DFT results

## SnNbS2 (P6_3/mmc, no. 194), (0001) face
r2SCAN+rVV10 results
γ_surf: 0.60 J/m^2

## La3Ti2Ge2Si2N11 (Pba2, no. 32), (110) face
DFT (r2SCAN) results
γ_surf: 1.70 J/m^2